Calculated properties

Formula  System  Method  Remark  Total energy difference with respect to the monoclinic polymorph [meV per formula unit]
La/P-codoped Hf0.5Zr0.5O2 in the antipolar Pbca phase, 9.38 cation% La and 9.38 cation% P  fully relaxed, single Hf13Zr13La3P3O64 SQS  LDA  not checked against measurements  21.1
P42/nmc tetragonal ZrO2 containing 6.25% silicon and 6.25% titanium on the metal sites  fully relaxed, single Zr28Si2Ti2O64 SQS  LDA  the same calculation in r2SCAN+rVV10 missed its lab check; the monoclinic phase is strongly distorted  -15.1
Ga/V-codoped ZrO2 in the antipolar Pbca phase, 6.25 cation% Ga and 6.25 cation% V  fully relaxed, single Zr28Ga2V2O64 SQS  GGA-PBEsol  not checked against measurements  57.5